Calculations on CIN [R3m, rhombohedral] (at 4 GPa) with LDA yield a theoretical minimum direct energy gap of 3.460 eV.